With r2SCAN, we obtain for a Si dangling bond (backed by three Si, a centre of the Pb family) near the interface of SiO2/Si(110) interface (0.9 Å into the Si from interface 1, total charge 0, reaction: Si• + NH3 → Si-NH2 + H) (remark: one path at one site in one model; the released atom ends up bonded, not free; an end point may not be fully relaxed; the path dips below its start; not checked against measurements) an energy of reaction (final minus initial state) of 0.21 eV.
With RPBE, we obtain for a normal In-O bond near the amorphous SiO2/amorphous InGaZnO4 interface (model 2) (0.4 Å into the amorphous SiO2 from interface 1, total charge 0, reaction: among the atoms of In-O + HCl, a step that breaks In-O, In-O and In-O and forms In-O, In-O, In-Cl and Zn-O) (remark: one path at one site in one model; an end point may not be fully relaxed; may include a change elsewhere in the stack; not checked against measurements) an energy of reaction (final minus initial state) of -0.14 eV.